Computed values

| compound | space group | theory | heat of formation [eV per atom] |
|---|---|---|---|
| CaCs2GeBr6 | #225 | r²SCAN | -1.72 |
| VCr3S4 | #2 | r²SCAN | -0.99 |
| CrAgOF2 | #140 | r2SCAN+rVV10 | -2.00 |
| FeRuO(PO4) | C2/c | r2SCAN+U | -1.80 |
| NaBeBP2 | I-4m2 | r²SCAN | -0.19 |
| Li2Zn(CO3)2 | P1 | HSE06 | -1.74 |
| Bi2NdO4I | #123 | PBE | -1.85 |
| ScBC | #63 | r²SCAN | -0.62 |
| MnOHCl | #186 | r2SCAN+U+rVV10 | -1.58 |
| Ba3PBr3 | P2/m | r²SCAN | -2.12 |
| ReCoSr2O6 | #87 | r²SCAN | -2.34 |
| Cs3Li2F5 | Amm2 | r²SCAN | -2.83 |
| KLiFeS2 | Cm | r²SCAN | -1.17 |
| Ga2NiEu | #63 | r²SCAN | -0.55 |
| Pt3NaH4 | #223 | r²SCAN | -0.06 |
| MgGa2O4 | R3m | r²SCAN | -2.36 |